With r2SCAN+rVV10, we obtain for AgSn2Sb3 (Cc) a resistivity times mean free path along worst axis of 456 ×10⁻¹⁶ Ω m². Calculations on Pd<sub>2</sub>AuZn<sub>4</sub> (I4/mmm) with r²SCAN yield an electrons per atom (filled shells, Pd 4d) of 9.6, a band centre from the Fermi level (filled shells, Pd 4d) of -3.44 eV, an electrons per atom (filled shells, Au 5d) of 9.8, a band centre from the Fermi level (filled shells, Au 5d) of -5.57 eV, an electrons per atom (filled shells, Zn 3d) of 10 and a band centre from the Fermi level (filled shells, Zn 3d) of -7.66 eV. With r2SCAN+rVV10, we obtain for SrCaBi<sub>4</sub> (Pm) a nearest neighbours (Bi–Bi) of 3.14 Å, a nearest neighbours (Ca–Bi) of 3.36 Å and a nearest neighbours (Sr–Bi) of 3.41 Å. With r²SCAN, we obtain for YAu3In (Pmmn) a field gradient Vzz (Y) of -8.73 ×10²¹ V/m², a field gradient's asymmetry (Y) of 0.61, a field gradient Vzz (In) of -12.1 ×10²¹ V/m², a field gradient's asymmetry (In) of 0.39, a quadrupole coupling size (In) of 225 MHz and a highest NQR line (In) of 37.1 MHz.